Computed values

At the transition-state theory on rev-vdW-DF2//r2SCAN+rVV10 level, the reaction O-SiH2(NMe2)* + NH3 → O-SiH2(NH2)* + HNMe2 (co-reactant's ligand exchange; following O-H* + SiH2(NMe2)2 → O-SiH2(NMe2)* + HNMe2; the grafted Si is bonded to one O of the surface) on α-cristobalite SiO2(101) with a single-silanol density of 4.9 nm⁻² (A_cell = 1.63 nm²) (remark: r2SCAN+rVV10 missed its lab check on barriers; a higher saddle may lie on the way) shows a log10 of the rate of crossing the barrier in s⁻¹ (from the gas at 1 Torr, per free site, 100 °C) of -2.3, a log10 of the rate of crossing the barrier in s⁻¹ (from the gas at 1 Torr, per free site, 200 °C) of -1.8, a log10 of the rate of crossing the barrier in s⁻¹ (from the gas at 1 Torr, per free site, 300 °C) of -1.4, a log10 of the rate of crossing the barrier in s⁻¹ (from the gas at 1 Torr, per free site, 400 °C) of -1.2, a log10 of the rate constant of crossing the barrier in s⁻¹ (from the adsorbed state, 100 °C) of 0.5 and a log10 of the rate constant of crossing the barrier in s⁻¹ (from the adsorbed state, 200 °C) of 2.6.

At the transition-state theory on HSE06-D3(BJ)//r2SCAN+rVV10 level, the reaction Si-H* + SiH2Me2 → Si-SiHMe2* + H2 (ligand exchange on a hydrogen-ended surface) on 2×1-reconstructed Si(100) surface with each dimer atom capped by a single hydrogen atom (A_cell = 1.18 nm²) (remark: not checked against measurements) shows a log10 of the rate of crossing the barrier in s⁻¹ (from the gas at 1 Torr, per free site, 100 °C) of -22.7, a log10 of the rate of crossing the barrier in s⁻¹ (from the gas at 1 Torr, per free site, 200 °C) of -17.4, a log10 of the rate of crossing the barrier in s⁻¹ (from the gas at 1 Torr, per free site, 300 °C) of -13.9, a log10 of the rate of crossing the barrier in s⁻¹ (from the gas at 1 Torr, per free site, 400 °C) of -11.4, a log10 of the rate constant of crossing the barrier in s⁻¹ (from the adsorbed state, 100 °C) of -16.6 and a log10 of the rate constant of crossing the barrier in s⁻¹ (from the adsorbed state, 200 °C) of -10.4.

According to transition-state theory on r2SCAN+rVV10, the reaction Si2H6(g) → SiH3* + SiH3* (dissociative adsorption; SiH3 goes to the In adatom and SiH3 to the In rest atom) at an adatom and the nearest rest atom (bare In and bare In) on 2×2 In adatom structure of clean InN(0001) (in-plane supercell area 1.30 nm²) (remark: this method missed its lab check on barriers; a lower path may exist; its electronic state is in doubt) has a log10 of the rate of crossing the barrier in s⁻¹ (from the gas at 1 Torr, per free site, 400 °C) of -0.7, a log10 of the rate of crossing the barrier in s⁻¹ (from the gas at 1 Torr, per free site, 550 °C) of -0.1 and a log10 of the rate of crossing the barrier in s⁻¹ (from the gas at 1 Torr, per free site, 700 °C) of 0.4.

According to transition-state theory on rev-vdW-DF2//r2SCAN+rVV10, the reaction GeCl2(g) + Cl* → GeCl3* (insertion in a surface bond) at a surface Ge atom on Cl-covered Ge(001)-2×1 (2.56 nm² cell) (remark: not checked against measurements) has a log10 of the rate of crossing the barrier in s⁻¹ (from the gas at 1 Torr, per free site, 300 °C) of -1.9, a log10 of the rate of crossing the barrier in s⁻¹ (from the gas at 1 Torr, per free site, 400 °C) of -1.4, a log10 of the rate of crossing the barrier in s⁻¹ (from the gas at 1 Torr, per free site, 500 °C) of -1.1, a log10 of the rate constant of crossing the barrier in s⁻¹ (from the adsorbed state, 300 °C) of 7.2, a log10 of the rate constant of crossing the barrier in s⁻¹ (from the adsorbed state, 400 °C) of 7.9 and a log10 of the rate constant of crossing the barrier in s⁻¹ (from the adsorbed state, 500 °C) of 8.4.

According to transition-state theory on r2SCAN+rVV10, the reaction Si-H* + Si2Cl6 → Si-Si(SiCl3)Cl2* + HCl (ligand exchange on a hydrogen-ended surface; SiCl3 = trichlorosilyl) on Si0.5Ge0.5(100)-(2×1) slab whose dimer atoms each carry one H (in-plane supercell area 1.22 nm²) (remark: not checked against measurements; one random arrangement of the alloy) has a log10 of the rate of crossing the barrier in s⁻¹ (from the gas at 1 Torr, per free site, 100 °C) of -17.8, a log10 of the rate of crossing the barrier in s⁻¹ (from the gas at 1 Torr, per free site, 200 °C) of -13.9, a log10 of the rate of crossing the barrier in s⁻¹ (from the gas at 1 Torr, per free site, 300 °C) of -11.3, a log10 of the rate of crossing the barrier in s⁻¹ (from the gas at 1 Torr, per free site, 400 °C) of -9.4, a log10 of the rate constant of crossing the barrier in s⁻¹ (from the adsorbed state, 100 °C) of -11.0 and a log10 of the rate constant of crossing the barrier in s⁻¹ (from the adsorbed state, 200 °C) of -5.9.

According to transition-state theory on RPBE//r2SCAN+rVV10, the reaction SiCl4 → SiCl3* + Cl* (dissociative adsorption) on bare Rh(111) facet (in-plane supercell area 0.99 nm²) (remark: r2SCAN+rVV10 missed its lab check on barriers; its electronic state is in doubt; r2SCAN+rVV10's magnetism here may be an artefact) has a log10 of the rate of crossing the barrier in s⁻¹ (from the gas at 1 Torr, per free site, 100 °C) of -16.2, a log10 of the rate of crossing the barrier in s⁻¹ (from the gas at 1 Torr, per free site, 200 °C) of -12.4, a log10 of the rate of crossing the barrier in s⁻¹ (from the gas at 1 Torr, per free site, 300 °C) of -9.9 and a log10 of the rate of crossing the barrier in s⁻¹ (from the gas at 1 Torr, per free site, 400 °C) of -8.1.

According to transition-state theory on HSE06-D3(BJ)//r2SCAN+rVV10, the ligand transfer F* + SiCl(CH3)3 → Cl* + SiF(CH3)3, which hands Cl to a top Zr atom (originally bonded to 5 F and 3 O) on ZrO2(-111) (monoclinic, fluorinated surface, 18.0 F/nm²) (1.33 nm² slab cell) (remark: r2SCAN+rVV10 missed its lab check on barriers; a lower path may exist; the products lie above the transition state; the starting site has a lower form; the surface is metastable, as it has a lower form) has a log10 of the rate of crossing the barrier in s⁻¹ (from the gas at 1 Torr, per free site, 150 °C) of -6.1, a log10 of the rate of crossing the barrier in s⁻¹ (from the gas at 1 Torr, per free site, 250 °C) of -5.0, a log10 of the rate of crossing the barrier in s⁻¹ (from the gas at 1 Torr, per free site, 350 °C) of -4.1, a log10 of the rate constant of crossing the barrier in s⁻¹ (from the adsorbed state, 150 °C) of -2.2, a log10 of the rate constant of crossing the barrier in s⁻¹ (from the adsorbed state, 250 °C) of 0.3 and a log10 of the rate constant of crossing the barrier in s⁻¹ (from the adsorbed state, 350 °C) of 2.1.

According to transition-state theory on rev-vdW-DF2//r2SCAN+rVV10, the etch step (*N)2SiF2 + CH3F(g) → (*N)SiF3 + *N(CH3) (CH3F breaking the Si-N back bond; once the site has reacted with 1 HF; the site also has a dative bond to *NH2) on β-Si3N4(0001) with a mixed termination of 6.0 NH and 6.0 F per nm² (A_cell = 1.50 nm²) (remark: r2SCAN+rVV10 missed its lab check on barriers) has a log10 of the rate of crossing the barrier in s⁻¹ (from the gas at 1 Torr, per free site, 25 °C) of -33.3, a log10 of the rate of crossing the barrier in s⁻¹ (from the gas at 1 Torr, per free site, 250 °C) of -18.5, a log10 of the rate of crossing the barrier in s⁻¹ (from the gas at 1 Torr, per free site, 600 °C) of -10.4, a log10 of the rate constant of crossing the barrier in s⁻¹ (from the adsorbed state, 25 °C) of -27.6, a log10 of the rate constant of crossing the barrier in s⁻¹ (from the adsorbed state, 250 °C) of -11.5 and a log10 of the rate constant of crossing the barrier in s⁻¹ (from the adsorbed state, 600 °C) of -2.8.